An O atom (bonded to 2 In and 1 Zn; 2.90 Å from the defect) at interstitial H (charge -1; as H on metal; nearest metals Zn at 1.6 Å, In at 2.1 Å, Zn at 2.1 Å, Ga at 3.0 Å and In at 3.2 Å) in amorphous InGaZnO4 of low density (4.75 g/cm³) was studied in DFT-r2SCAN (remark: such values missed their lab check; a learned potential made the glass; usually not the lowest form at this charge), where its ¹⁷O NMR quadrupolar coupling parameter C_Q equals -5.49 MHz and its electric field gradient asymmetry parameter equals 0.80.